| crystal | symmetry | case | method | remark | Fermi contact term for ⁶⁹Ga [MHz] | axial hyperfine coupling constant b of ⁶⁹Ga (with A∥ = a + 2b) [MHz] |
|---|---|---|---|---|---|---|
| GaN | - | Mg substituting for Ga next to Zn substituting for Ga, charge 0, spin 1, about Cs symmetry, nucleus: Ga with 4 N at 1.93 to 1.95 Å, 3.76 Å from the atom with the most spin, mean of 2 alike | PBEsol on HSE06 geometries | probably depends on the cell's size; not a gapped ground state in this method; the isotropic part lacks core polarization | -15.7 | 0.71 |
| GaAs | - | Zr substituting for Ga, charge 0, spin 1/2, about D2 symmetry, nucleus: Ga with 4 As at 2.44 to 2.46 Å, 4.06 Å from the atom with the most spin, mean of 4 alike | r2SCAN on HSE06 geometries | another electronic state than HSE06's; the isotropic part lacks core polarization; in a test radical the isotropic part was over 25% off the all-electron value | 166 | 3.62 |
| β-Ga2O3 | C2/m | Li on Ga's site next to N on O's site, charge 0, spin 1/2, on the O site with 3 Ga at a mean 1.91 Å and the Ga site with 6 O at a mean 2.00 Å, about C1 symmetry, nucleus: Ga with 3 O at 1.80 to 1.85 Å and 1 N at 1.94 Å, 1.94 Å from the atom with the most spin | HSE06 | the isotropic part lacks core polarization | -98.9 | 3.47 |
| zinc-blende GaP | F-43m | Mg on Ga's site next to Zn on Ga's site, charge -1, spin 1/2, about Cs symmetry, nucleus: Ga with 4 P at 2.32 to 2.37 Å, 2.32 Å from the atom with the most spin, mean of 2 alike | DD-PBE0 on HSE06 geometries | probably depends on the cell's size; the isotropic part lacks core polarization | -34.5 | -0.94 |